DFT results

monoclinic vanadium trioxide
functional: r2SCANh
formation energy: -2.84 eV/atom
experimental value: V2O3 (R-3c): formation enthalpy = -1230 kJ/mol (298 K)

FeRu3Os2Al4 (P4/mmm, no. 123)
functional: DFT (r2SCAN)
formation energy: -0.51 eV/atom

Cu3AlP2 (Pna2_1, no. 33)
functional: r2SCAN+rVV10
formation energy: -0.19 eV/atom

Au3Ru2O6 (C2/m)
functional: DFT (r2SCAN)
formation energy: -0.66 eV/atom

Sr2Y2CP2 (Cc, no. 9)
functional: DFT (r2SCAN)
formation energy: -0.93 eV/atom

FeV3S4Cl4 (Cc, no. 9)
functional: r2SCAN+rVV10
formation energy: -1.28 eV/atom

GaGeO3 (P-31m)
functional: DFT (r2SCAN)
formation energy: -1.82 eV/atom

CoSnF4 (I4/mcm)
functional: r2SCAN+U+rVV10
formation energy: -2.24 eV/atom